compound, method, remark, low-frequency dielectric constant
amorphous titanium barium niobium oxide (Ti0.68Ba0.18Nb0.14O1.89), DFT-r2SCAN, a learned potential made the glass, 24.5